DFT results

alpha-cristobalite SiO₂ (101) surface, single silanol coverage 4.9 /nm², reaction O-SiCl3* + H2O + H2O → O-SiCl2(OH)* + HCl + H2O (co-reactant's ligand exchange; following O-H* + SiCl4 → O-SiCl3* + HCl; the grafted Si is bonded to one O of the surface), 1.63 nm² cell by rev-vdW-DF2//r2SCAN+rVV10 (remark: not checked against measurements) -> co-adsorption energy of both molecules before reaction (negative if bound) -1.42 eV, reaction energy (from the separated reactants to the separated products) -0.09 eV, reaction energy (from the separated reactants to the separated products, at the best site found) -0.42 eV, reaction energy (from the separated reactants to the adsorbed products, before desorption) -1.06 eV, desorption energy of both gaseous products 0.97 eV
Si(100)-(2×1):H with one H per dimer atom, SiHCl3 adsorbed, 1.18 nm² cell by transition-state theory on optB88-vdW//r2SCAN+rVV10 (remark: not checked against measurements) -> log10 of the rate constant of molecular desorption in s⁻¹ (150 °C) 12.2, log10 of the rate constant of molecular desorption in s⁻¹ (250 °C) 12.9